First-principles data

Calculations on a ruthenium-for-zinc substitution in cubic ordered Mg<sub>0.25</sub>Zn<sub>0.75</sub>Se (P-43m) (ordered alloy) with DD-RSH-CAM yield a shortest Ru–Se separation, defect charge -1 of 2.55 Å and a magnitude of the Ru displacement from its lattice site for defect charge -1 of 0.00 Å.